At the SevenNet-l3i5 (machine-learned potential) level, tetragonal CaCdSn$_4$Cu$_2$O$_8$ [I4mm, No. 107] (remark: doubtful: it includes the strain energy of another functional's geometry) shows a mixing enthalpy with respect to P4mm CaSn$_2$CuO$_4$ and P4mm CdSn$_2$CuO$_4$ of -1.717 meV atom⁻¹.